Simulation summary

orthorhombic Cu3SnSe2S2 [Pmn2_1] by PBE → net magnetization 0.00 μB/atom
rhombohedral AuVS2 [R-3m], non-spin-polarized by r²SCAN → B0 106 GPa